DFT results

TaZr4W5 (space group P4/mmm) / DFT-r2SCAN / ΔH$_{f}$: 0.2 eV atom⁻¹